Simulation summary

silicon, gold substitutional complexed with an aluminum substitutional, charge -1, spin 1/2, about Cs symmetry, nucleus: Au with 3 Si at 2.36 to 2.40 Å and 1 Al at 2.53 Å, part of the defect, 2.4 Å from the atom with the most spin by PBEsol on HSE06 geometries (remark: transition-metal guests' couplings missed their lab check; the orbital term is left out, and may be large) -> isotropic part of the ¹⁹⁷Au hyperfine tensor -13.5 MHz, ¹⁹⁷Au anisotropic hyperfine coupling b (A_∥ = a + 2b) 15.0 MHz